transition-state theory on RPBE with r²SCAN+rVV10's prefactor predicts that a single Ag adatom at a B step (with a triangular microfacet) of Os(0001) (remark: the same calculation in r2SCAN+rVV10 missed its lab check on barriers) has a step-edge diffusion hop rate per path along the lower side of the step at 25 °C of 7.9e+06 s⁻¹, a step-edge diffusion hop rate per path along the lower side of the step at 100 °C of 9e+07 s⁻¹, a step-edge diffusion hop rate per path along the lower side of the step at 250 °C of 1.5e+09 s⁻¹ and a step-edge diffusion hop rate per path along the lower side of the step at 400 °C of 6.8e+09 s⁻¹.
transition-state theory on PBEsol gives a single Fe adatom at a close-packed step of Ta(110) (remark: the same calculation in r2SCAN+rVV10 missed its lab check on barriers) a step-edge diffusion hop rate per path along the lower side of the step at 25 °C of 9900 s⁻¹, a step-edge diffusion hop rate per path along the lower side of the step at 100 °C of 480000 s⁻¹, a step-edge diffusion hop rate per path along the lower side of the step at 250 °C of 4e+07 s⁻¹ and a step-edge diffusion hop rate per path along the lower side of the step at 400 °C of 4.6e+08 s⁻¹.
transition-state theory on PBEsol with r²SCAN+rVV10's prefactor gives a single Zn atom adsorbed at an A-type, square-microfaceted step of Re(0001) (remark: the same calculation in r2SCAN+rVV10 missed its lab check on barriers) a step-edge diffusion hop rate per path along the lower side of the step at 25 °C of 13000 s⁻¹, a step-edge diffusion hop rate per path along the lower side of the step at 100 °C of 710000 s⁻¹, a step-edge diffusion hop rate per path along the lower side of the step at 250 °C of 6.8e+07 s⁻¹ and a step-edge diffusion hop rate per path along the lower side of the step at 400 °C of 8.5e+08 s⁻¹.
transition-state theory on PBEsol with r²SCAN+rVV10's prefactor predicts that a lone aluminum adatom at an A step on Al(111) whose edge has antimony in every second site (remark: the same calculation in r2SCAN+rVV10 missed its lab check on barriers; the adatom is metastable, as it's lower once it enters or rearranges the surface; the added element's arrangement is assumed) has a step-edge diffusion hop rate per path along the lower side of the step at 25 °C of 3.1e+08 s⁻¹, a step-edge diffusion hop rate per path along the lower side of the step at 100 °C of 2e+09 s⁻¹, a step-edge diffusion hop rate per path along the lower side of the step at 250 °C of 1.7e+10 s⁻¹ and a step-edge diffusion hop rate per path along the lower side of the step at 400 °C of 5.7e+10 s⁻¹.
transition-state theory on r²SCAN+rVV10 with RPBE's prefactor predicts that a single Pt adatom at a close-packed step of Ni(100) (remark: this method missed its lab check on barriers; the prefactor is assumed, and may be tenfold off) has a step-edge diffusion hop rate per path along the lower side of the step at 25 °C of 3300 s⁻¹, a step-edge diffusion hop rate per path along the lower side of the step at 100 °C of 200000 s⁻¹, a step-edge diffusion hop rate per path along the lower side of the step at 250 °C of 2.1e+07 s⁻¹ and a step-edge diffusion hop rate per path along the lower side of the step at 400 °C of 2.7e+08 s⁻¹.
transition-state theory on r²SCAN+rVV10 predicts that a single Pd adatom at a close-packed step of Pt(100) (remark: this method missed its lab check on barriers; the program warned about an electronic state) has a step-edge diffusion hop rate per path along the lower side of the step at 25 °C of 3200 s⁻¹, a step-edge diffusion hop rate per path along the lower side of the step at 100 °C of 210000 s⁻¹, a step-edge diffusion hop rate per path along the lower side of the step at 250 °C of 2.6e+07 s⁻¹ and a step-edge diffusion hop rate per path along the lower side of the step at 400 °C of 3.7e+08 s⁻¹.
transition-state theory on r²SCAN+rVV10 gives a single Mg adatom at a close-packed step of Au(100) (remark: this method missed its lab check on barriers) a step-edge diffusion hop rate per path along the lower side of the step at 25 °C of 240000 s⁻¹, a step-edge diffusion hop rate per path along the lower side of the step at 100 °C of 7.2e+06 s⁻¹, a step-edge diffusion hop rate per path along the lower side of the step at 250 °C of 3.5e+08 s⁻¹ and a step-edge diffusion hop rate per path along the lower side of the step at 400 °C of 3e+09 s⁻¹.
transition-state theory on RPBE with r²SCAN+rVV10's prefactor predicts that a single W atom adsorbed at an A-type, square-microfaceted step of Cu(111) (remark: the same calculation in r2SCAN+rVV10 missed its lab check on barriers; the adatom is metastable, as it's lower once it enters or rearranges the surface) has a step-edge diffusion hop rate per path along the lower side of the step at 25 °C of 630000 s⁻¹, a step-edge diffusion hop rate per path along the lower side of the step at 100 °C of 1.3e+07 s⁻¹, a step-edge diffusion hop rate per path along the lower side of the step at 250 °C of 4.2e+08 s⁻¹ and a step-edge diffusion hop rate per path along the lower side of the step at 400 °C of 2.8e+09 s⁻¹.
transition-state theory on r²SCAN+rVV10 gives a single Pt atom adsorbed at an A-type, square-microfaceted step of Ag(111) (remark: this method missed its lab check on barriers; the adatom is metastable, as it's lower once it enters or rearranges the surface) a step-edge diffusion hop rate per path along the lower side of the step at 25 °C of 380 s⁻¹, a step-edge diffusion hop rate per path along the lower side of the step at 100 °C of 36000 s⁻¹, a step-edge diffusion hop rate per path along the lower side of the step at 250 °C of 6.4e+06 s⁻¹ and a step-edge diffusion hop rate per path along the lower side of the step at 400 °C of 1.1e+08 s⁻¹.
transition-state theory on r²SCAN+rVV10 with PBEsol's prefactor predicts that an isolated Ag adatom at the B-type step (triangular microfacet) on Zr(0001) (remark: this method missed its lab check on barriers; the slab's magnetism may be an artefact) has a step-edge diffusion hop rate per path along the lower side of the step at 25 °C of 5.1e+06 s⁻¹, a step-edge diffusion hop rate per path along the lower side of the step at 100 °C of 6.1e+07 s⁻¹, a step-edge diffusion hop rate per path along the lower side of the step at 250 °C of 1e+09 s⁻¹ and a step-edge diffusion hop rate per path along the lower side of the step at 400 °C of 5e+09 s⁻¹.
transition-state theory on PBEsol with r²SCAN+rVV10's prefactor predicts that a single Zr adatom at a close-packed step of Mo(110) (remark: the same calculation in r2SCAN+rVV10 missed its lab check on barriers) has a step-edge diffusion hop rate per path along the lower side of the step at 25 °C of 26000 s⁻¹, a step-edge diffusion hop rate per path along the lower side of the step at 100 °C of 1e+06 s⁻¹, a step-edge diffusion hop rate per path along the lower side of the step at 250 °C of 6.9e+07 s⁻¹ and a step-edge diffusion hop rate per path along the lower side of the step at 400 °C of 7.1e+08 s⁻¹.